{"compound": "Mg8Zr", "space_group": "I4/mmm", "method": "r2SCAN", "4d-projected local density of states at the Fermi level per eV per zirconium atom": 2.31}
{"compound": "NbMoSe4", "space_group": "P-6m2", "method": "r2SCAN+rVV10", "4d-projected local density of states at the Fermi level per eV per niobium atom": 0.47, "4d-projected local density of states at the Fermi level per eV per molybdenum atom": 0.040, "4p-projected local density of states at the Fermi level per eV per selenium atom": 0.036}
{"compound": "MnRhP", "space_group": "Pnma", "method": "r2SCAN", "3d-projected local density of states at the Fermi level per eV per manganese atom": 0.42, "4d-projected local density of states at the Fermi level per eV per rhodium atom": 0.37, "3p-projected local density of states at the Fermi level per eV per phosphorus atom": 0.19}
{"compound": "Cu4Al", "space_group": "P213", "method": "r2SCAN", "3d-projected local density of states at the Fermi level per eV per copper atom": 0.090, "3p-projected local density of states at the Fermi level per eV per aluminum atom": 0.44}